DFT results

According to DFT-r2SCAN, a (010)-oriented surface of O7 Si2 Sr1 Ti1 (Cmcm) (outermost layer Sr, subsurface 4 O) has a surface energy of 0.4 J/m².

According to DFT-r2SCAN, the (100) surface of Mo2IrB2 (Pnnm) (ending in Mo over IrB2) has a surface energy of 3.3 J/m².